crystal; space group; system; method; substitution energy [eV]
RbYIn2Cl6; R3; Br substituting for Cl (site 2 of 2), 1 in 24; PET-OMat-S (machine-learned potential); 0.5
La3Sb; Pm-3m, no. 221; gallium atom occupying an antimony lattice site, substituted fraction x = 1/8; r²SCAN; 1.7
HfTi5N4O6; Cm, no. 8; phosphorus atom occupying a nitrogen lattice site (site 1 of 4), substituted fraction x = 1/12; PBEsol; 2.9
W3SnS4Se4; Pm, no. 6; chlorine atom occupying a sulfur lattice site (site 1 of 4), substituted fraction x = 1/8; HSE06+D3(BJ); 1.1